Simulation summary

Calculations on the TiNiZnIn(110) surface (F$\bar{4}$3m) (4.4 Å slab) with LDA yield a calculated energy gap of 0.0 eV.
Calculations on SiS (C2/m) with HSE06 yield a calculated energy gap of 0.8 eV.
With HSE06, we obtain for the Ge$_3$Te$_4$(110) surface (C2/m) (11.4 Å slab) a calculated energy gap of 0.0 eV.
With HSE06, we obtain for the (11-20) surface of MoAs (P-6m2) (8.3 Å film) a calculated energy gap of 0.0 eV.
With HSE06, we obtain for a slab cut parallel to the (100) plane of LaAg$_2$Zn$_2$ (approximately 8 Å thick, indexed in the ordered unit cell, with Au on the outermost Ag sites) a calculated energy gap of 0.0 eV.
Calculations on a nanosheet of Zr$_2$Sn$_3$Se$_{10}$ (C2/m) (2-layer stack) with HSE12s yield a calculated energy gap of 1.2 eV.
With HSE12, we obtain for a sheet of Hf2SnSe6 (P-31m) (2 layers) a calculated energy gap of 1.0 eV.
With HSEsol+SOC, we obtain for a nanosheet of Hf$_2$ZrS$_3$Se$_3$ (P31m) (3-layer stack) a calculated energy gap of 1.2 eV.
With HSE06, we obtain for the (100) surface of CaCo2B2N (I4/mmm) (6.9 Å film) a calculated energy gap of 0.0 eV.
Calculations on the (311) surface of L12 Fe3Pt (Pm-3m) (6.6 Å film) with HSE06 yield a calculated energy gap of 0.0 eV.
Calculations on the (110) surface of TaPd (P4/mmm) (3.9 Å film) with HISS yield a calculated energy gap of 0.0 eV.
With HSE06, we obtain for the (100) surface of Ti2Te3 (C2/m) (12.0 Å film) (remark: doubtful) a calculated energy gap of 0.4 eV.